* monoclinic HfO2 (space group P21/c), As on Hf's site, net spin 1 μB at charge -2 and 0 μB at charge -3: DD-r2SCAN (remark: one charge is never the lowest (negative U); the same atoms are lower as another defect; the host also self-traps holes; such values missed their lab check) luminescence band width at 0 K for capture of a hole by the defect with charge -3 0.50 eV